Computed values

MoTe2 (H phase, 3 layers, stacking: AbA CaC AbA), stacking listed bottom to top, anions in uppercase, under an out-of-plane electric field D/ε0, positive pointing up, fixed atomic positions by HSE06 on r2SCAN+rVV10 geometries (remark: not checked against measurements) -> slope of the potential step versus applied field (out-of-plane electronic polarizability per unit area divided by ε_0) 18.73 Å
4-monolayer-thick WSe2 film stacked AbA/BcB/AbA/BcB from bottom to top, stacking listed bottom to top, anions in uppercase, under an out-of-plane electric field D/ε0, positive pointing up, fixed atomic positions by LDA (remark: not checked against measurements) -> slope of the potential step versus applied field (out-of-plane electronic polarizability per unit area divided by ε_0) 22.51 Å